DFT results

PBEsol gives an atomically thin sheet of PdNb2S6 (+1.2% biaxial strain in its plane) a work function φ of 5.75 eV.
PBE predicts that an atomically thin sheet of HfVSSe3 has a work function φ of 5.45 eV.
PBEsol predicts that an atomically thin sheet of Fe2PCl (remark: doubtful) has a work function φ of 5.42 eV.
HSE06 gives an atomically thin sheet of PbGeSe2Te (remark: doubtful: this k-mesh is coarse for a metal) a work function φ of 5.99 eV.
PBEsol gives an atomically thin sheet of ZrNbSe2Te2 (remark: doubtful) a work function φ of 4.62 eV.
PBE predicts that an atomically thin sheet of RuFeBr6 (remark: doubtful) has a work function φ of 5.81 eV.
PBE predicts that a sheet of RhO2 (-2% biaxial strain in its plane) has a work function φ of 6.96 eV.
SCAN predicts that an atomically thin sheet of Ta3Se4S2 has a work function φ of 4.91 eV.
PBEsol predicts that an atomically thin sheet of Hf3NbSe8 has a work function φ of 5.11 eV.
PBE predicts that an atomically thin sheet of MoReS4 has a work function φ of 4.48 eV.
WC gives an atomically thin sheet of Hf4S3Te3Se2 (remark: doubtful) a work function φ of 5.07 eV.
r²SCAN predicts that an atomically thin sheet of ordered NbSe1.5Te0.5 (+1% biaxial strain in its plane) (remark: doubtful) has a work function φ of 5.58 eV.
PBE gives a sheet of MoTe2 (+0.8% biaxial strain in its plane) a work function φ of 4.48 eV.
optB86b-vdW predicts that an atomically thin sheet of Sn2WCrS8 (+3% biaxial strain in its plane) (remark: doubtful) has a work function φ of 4.03 eV.
PBE gives an atomically thin sheet of ZrTiSnTe6 a work function φ of 5.01 eV.
PBEsol gives an atomically thin sheet of niobium ditelluride (on the lattice of VTe2) a work function φ of 4.69 eV.